Compound & Case & Theory & Remark & Result \\
\hline
OH-terminated SiO$_{2}$(101) (α-cristobalite, single silanols, 4.9 OH nm⁻²) & etch step (*O)3Si(OH) + H2O(g) + NH3(g) → (*O)2Si(OH)2 + *OH + NH3(g) (H2O breaking the Si-O back bond, with NH3 as the proton's relay), lateral cell size: 1.63 nm² & HSE06-D3(BJ)//r2SCAN+rVV10 & r2SCAN+rVV10 missed its lab check on barriers & activation barrier (from the adsorbed state) 1.12 eV; transition-state energy (relative to the separated reactants) -0.15 eV; reverse barrier (from the adsorbed products) 0.30 eV \\
fluorine-passivated Si(100)-2×1 surface with one fluorine atom on each dimer atom & etch step (*Si)CF3 + HF(g) → *SiF + CHF3(g) (HF breaking the last C-Si back bond; once the site has reacted with 2 F2; C in place of the reacting Si atom), lateral cell size: 1.18 nm² & HSE06-D3(BJ)//r2SCAN+rVV10 & r2SCAN+rVV10 missed its lab check on barriers & activation barrier (from the adsorbed state) 2.05 eV; transition-state energy (relative to the separated reactants) 1.80 eV; overall barrier (largest rise from any state to a later one, desorption included) 2.05 eV \\